Calculated properties

crystal, case, functional, remark, longitudinal interatomic force constant (Cartesian IFC) of the bond [eV/Å²]
bare (111)-oriented Ir, "band of the C-H stretch of CH2 bonded to C and Ir (the lower in wavenumber of 2 such; one mode per cell) at the reacting site after the step ZnEt* → Zn* + Et* (earlier: ZnEt2 dissociates at its bond to Et), supercell cross-section 1.0 nm²", r²SCAN+rVV10, noisy force constants; the product may have lower forms, 27.3